DFT results

We ran PBEsol on HSE06 geometries on a Cr-on-Sn substitution in rutile SnO$_2$ (P4$_2$/mnm) (charge +2, spin 1, about C2v symmetry) and found that its net spin on all the Cr atoms is 1.01 electrons, its net spin on all the O atoms is 0.96 electrons and its net spin on all the Sn atoms is 0.02 electrons. When a Cr-on-Zn substitution in ZnO (charge +1, spin 3/2, about Cs symmetry) is calculated with HSE06 hybrid DFT, the net spin on all the Cr atoms is 2.78 electrons, the net spin on all the O atoms is 0.18 electrons and the net spin on all the Zn atoms is 0.04 electrons.